SrCAs2 [R-3m] | PBEsol | lowest ω_opt(Γ) (< 0 if imaginary) 72.23 cm-1